Calculated properties

We ran r2SCAN on β-LaSc$_{3}$(BO$_{3}$)$_{4}$ (R32) and found that its vibrational free energy at 50 K is 97 meV atom⁻¹, its vibrational free energy at 100 K is 95 meV atom⁻¹, its vibrational free energy at 200 K is 88 meV atom⁻¹, its vibrational free energy at 298 K is 75 meV atom⁻¹, its vibrational free energy at 600 K is 5 meV atom⁻¹ and its vibrational free energy at 1000 K is -139 meV atom⁻¹. When AgGaAl4S8 (P-42m) is calculated with r2SCAN, the mean polar LO phonon energy is 45 meV.